| Compound | System | Functional | Remark | C–H distance in the transition state, breaking bond [Å] | Magnitude of the imaginary frequency at the transition state in the rigid-slab approximation [1/cm] | Q<sub>ads</sub>^TS (Bader, net) [e] | ZPE correction to E<sub>a</sub>,fwd [eV] |
|---|---|---|---|---|---|---|---|
| reaction Ru(acac)2(CO)<sub>2</sub>* → Ru(CH<sub>3</sub>C(O)CHC(CH<sub>2</sub>)O)(acac)(CO)<sub>2</sub>* + H* on Ru(0001) precovered with 5.7 NH per nm² | 1.59 nm² cell, acac: acetylacetonate | rev-vdW-DF2 | - | 1.43 | 800 | -1.23 | -0.14 |
| CH<sub>3</sub>CH<sub>2</sub>C* → CH<sub>3</sub>CHC* + H* on the Al-terminated D0₂₃ ZrAl<sub>3</sub>(110) surface | - | rev-vdW-DF2 | - | 1.60 | 563 | -2.13 | -0.16 |
| reaction Ni(EtCp)* → Ni(cyclo[C(CHCH3)CHCHCHCH])* + H* on Al-terminated NiAl(100) | - | rev-vdW-DF2 | - | 1.65 | 874 | -3.54 | -0.29 |
| reaction Rh(EtCp)(cod)* → Rh(cyclo[CH2CH2CHCHCH2CHCHCH])(EtCp)* + H* on Rh(211) precovered with 7.9 NH per nm² | 1.78 nm² cell, cod: 1,5-cyclooctadiene | rev-vdW-DF2 | - | 1.58 | 781 | -0.16 | -0.18 |
| dissociation of adsorbed CCHCH<sub>2</sub>O into adsorbed CCHCHO and H on Pt(111) | - | rev-vdW-DF2 | - | 1.38 | 982 | -0.40 | -0.16 |
| surface reaction CH<sub>3</sub>CH<sub>2</sub>OH(ads) → CH<sub>2</sub>CH<sub>2</sub>OH(ads) + H(ads) on Mo(110) precovered with 2.3 ethylcyclopentadienyl groups per nm² | cell cross-section 1.75 nm^2 | rev-vdW-DF2 | - | 1.53 | 1057 | -0.42 | -0.15 |
| reaction Ru(C6H6)(chd)* → Ru(cyclo[CH2CHCHCHCHCH])(C6H6)* + H* on Al-terminated RuAl(100) precovered with 16.1 H per nm² | 1.61 nm² cell, chd: 1,3-cyclohexadiene | rev-vdW-DF2 | DFT didn't follow the whole path | 1.93 | 356 | -1.70 | -0.21 |
| Ir(acac)(CO)<sub>2</sub>(ads) → Ir(CH<sub>3</sub>C(O)CC(CH<sub>3</sub>)O)(CO)<sub>2</sub>(ads) + H(ads) on Ir(111) at a preadsorbed Al coverage of 11.2 nm⁻² | 1.61 nm² cell, acac: acetylacetonate | rev-vdW-DF2 | the barrier may be far too high, as the path may not begin at the reactant's lowest pose; the surface itself rearranges; the search may have missed a lower arrangement of the layer; the barrier may be too low, as DFT didn't follow the whole path | 1.77 | 706 | -4.89 | -0.19 |
| elementary step CCHCHCHC* → CCHCHCC* + H* over Al/Co-terminated CoAl(110) with 13.2 Al adatoms per nm² | cell cross-section 0.91 nm^2 | rev-vdW-DF2 | the surface itself rearranges | 1.55 | 774 | -3.86 | -0.20 |
| reaction Co(Me-amd)2* → Co(CH3NC(CH2)NCH3)(Me-amd)* + H* on Si-terminated CoSi2(111) precovered with 8.1 H per nm² | 1.49 nm² cell, Me-amd: N,N'-dimethylacetamidinate | rev-vdW-DF2 | the layer has a lower arrangement that the search missed | 1.81 | 521 | -1.72 | -0.17 |
| CH<sub>3</sub>CH<sub>2</sub>CH<sub>2</sub>CH(ads) → CH<sub>3</sub>CH<sub>2</sub>CH<sub>2</sub>C(ads) + H(ads) on Al-terminated Ni<sub>2</sub>Al<sub>3</sub>(10-11) | - | rev-vdW-DF2 | - | 1.62 | 1042 | -2.11 | -0.15 |
| CH<sub>2</sub>CCHCCH* dissociating to CH<sub>2</sub>CCHCC* + H* on Al/Cu-terminated η2-CuAl(001) (b < c < a) | - | rev-vdW-DF2 | - | 1.57 | 783 | -2.59 | -0.17 |